Simulation summary

## tantalum hemicarbide (Ta<sub>2</sub>C) (No. 164), one N atom captured by the C monovacancy
r²SCAN results
remark: not checked against measurements
log10 of the vacancy-to-host-atom ratio at which half of the nitrogen is trapped at 100 °C: -43.9
log10 of the vacancy-to-host-atom ratio at which half of the nitrogen is trapped at 400 °C: -24.6
log10 of the vacancy-to-host-atom ratio at which half of the nitrogen is trapped at 800 °C: -15.6